First-principles data

YIr2B2C (I4/mmm) by HSE06 hybrid DFT (remark: doubtful: it includes the strain energy of another functional's geometry) -> energy of formation -0.65 eV/atom
SrY2Al9 (R-3m), on the lattice of LaY2Al9 by r2SCAN meta-GGA -> resistivity from phonons at 300 K (in the basal plane) 27.06 μΩ cm, resistivity from phonons at 300 K (along c) 32.31 μΩ cm, electron-phonon coupling constant λ 0.313, electrons' mean free path at 300 K 8.136 nm
ZrCu2Ga (Fm-3m), -0.75% uniaxial strain along [111] by r2SCAN meta-GGA -> density of states within about 0.2 eV of the Fermi level 0.279 states/eV per atom, mean Fermi velocity 7.933 10⁵ m/s, energy relative to the unstrained cell 0.413 meV/atom, uniaxial stress, positive in tension -1.266 GPa
Ba2HfS4 (I4/mmm), -1.5% biaxial strain in the (001) plane by r2SCAN meta-GGA -> volume 27.0 Å³/atom